First-principles data

Calculations on S on O's site in wurtzite ZnO [P63mc] (charge +1, spin 1/2, about C1 symmetry, nucleus: Zn with 3 O at 1.95 to 1.96 Å and 1 S at 2.26 Å, 2.26 Å from the atom with the most spin) with DD-PBE0 on HSE06 geometries (remark: this charge is never the stable one; not fully relaxed; probably depends on the cell's size; sensitive to the k-mesh) yield a quadrupole coupling eQVzz/h of ⁶⁷Zn of 12.9 MHz and a net spin on the atom (in its Voronoi cell) of 0.005 electrons.